First-principles data

## GaAsO$_{4}$ [I$\bar{4}$]
hybrid DFT (HSE06) results
computed band gap: 5.66 eV

## NiGa2 [Fm-3m]
DFT (r2SCAN) results
computed band gap: 0.00 eV